First-principles data

When Sb4Se3 in R-3m (+3% biaxial strain in the (0001) plane, other dimensions held) is calculated with rev-vdW-DF2, the strain energy is 16.36 meV/atom and the average in-plane stress (σxx + σyy)/2 (tensile > 0) is 2.986 GPa.

When ordered MoS0.5Se1.5 in Pmm2 is calculated with r²SCAN+D3(BJ), the enthalpy of formation is -0.82 eV per atom.